First-principles data

Al at the Σ7 (21-30)[0001] STGB in hcp Ru, occupying Ru lattice sites, 1.64 solutes per nm² | r2SCAN | d_min(Al-Ru) 2.66 Å | net Bader charge of the Al solute atom 1.71 e | expansion normal to the boundary relative to the clean boundary 0.03 Å